C (Fd-3m), O<sub>C</sub> defect, +2 charge state, 1 × 10²⁰ defects per cm³, excluding phonon scattering by free carriers; HSE06 (partly with r2SCAN force constants) + T-matrix and Boltzmann transport (remark: the same calculation in r2SCAN missed its lab check on dopants that give free carriers; from a small supercell, whose images affect the defect strongly); loss of lattice thermal conductivity (LTC) at 300 K: 65 %; increase in inverse thermal conductivity at 300 K: 0.73 m K/kW
wurtzite ZnO (P63mc), In on Zn's site, charge +1, no free-carrier scattering, 1e20 defects/cm³, averaged over directions; r2SCAN + T-matrix and Boltzmann transport (remark: this method missed its lab check on dopants that give free carriers; the defect's scattering is probably a little low); loss of lattice thermal conductivity (LTC) at 300 K: 24 %; increase in inverse thermal conductivity at 300 K: 6.6 m K/kW
rutile SnO2 (P42/mnm), H on O's site, charge +1, no free-carrier scattering, 1e20 defects/cm³, averaged over directions; r2SCAN + T-matrix and Boltzmann transport (remark: this method missed its lab check on dopants that give free carriers; the defect's scattering is probably a little low; rough, as a distortion around the defect is nearly unstable); loss of lattice thermal conductivity (LTC) at 300 K: 34 %; increase in inverse thermal conductivity at 300 K: 11 m K/kW
3C-SiC (F-43m), S<sub>C</sub> defect, +2 charge state, 1 × 10²⁰ defects per cm³, excluding phonon scattering by free carriers; PBEsol (partly with r2SCAN force constants) + T-matrix and Boltzmann transport (remark: the same calculation in r2SCAN missed its lab check on dopants that give free carriers; the defect's scattering is probably a little low; may not be converged in the phonon mesh); loss of lattice thermal conductivity (LTC) at 300 K: 39 %; increase in inverse thermal conductivity at 300 K: 1.3 m K/kW
ZnInGaO<sub>4</sub> (R3m), Al<sub>In</sub> defect, ordered model, q = 0, defect density 1e20 cm⁻³, orientational average; PBEsol (partly with r2SCAN force constants) + T-matrix and Boltzmann transport (remark: the same calculation in r2SCAN missed its lab check; the real, disordered material conducts heat much less well; probably a little high, from the phonon mesh); loss of lattice thermal conductivity (LTC) at 300 K: 7.5 %; increase in inverse thermal conductivity at 300 K: 3.5 m K/kW
wurtzite AlN (P6<sub>3</sub>mc), As<sub>Al</sub> defect, q = -2, As relaxed off-site, no electron–phonon scattering, defect density 1e20 cm⁻³, isotropic average; r2SCAN + T-matrix and Boltzmann transport (remark: this method missed its lab check on dopants that give free carriers; the defect's scattering is probably a little low); loss of lattice thermal conductivity (LTC) at 300 K: 73 %; increase in inverse thermal conductivity at 300 K: 7.9 m K/kW
c-BN, As<sub>i</sub> defect, +3 charge state, 1 × 10²⁰ defects per cm³, excluding phonon scattering by free carriers; PBEsol (partly with r2SCAN force constants) + T-matrix and Boltzmann transport (remark: the same calculation in r2SCAN missed its lab check on dopants that give free carriers; the defect's scattering is probably a little low); loss of lattice thermal conductivity (LTC) at 300 K: 74 %; increase in inverse thermal conductivity at 300 K: 3.2 m K/kW
α-Al<sub>2</sub>O<sub>3</sub> (R-3c), C<sub>O</sub> defect, q = -1, S = 1/2, no electron-phonon scattering, defect density 1e20 cm⁻³, orientational average; r2SCAN + T-matrix and Boltzmann transport (remark: this method missed its lab check on dopants that give free carriers; the defect's scattering is probably a little low; leaves out scattering by the defect's spin or reorientation); loss of lattice thermal conductivity (LTC) at 300 K: 7.0 %; increase in inverse thermal conductivity at 300 K: 1.9 m K/kW